diamond cubic Si (Fd-3m), S on Si's site next to a vacancy of Si, charge +1, spin 1/2, about Cs symmetry / HSE / net spin on all the S atoms: 0.01 electrons / net spin on all the Si atoms: 0.99 electrons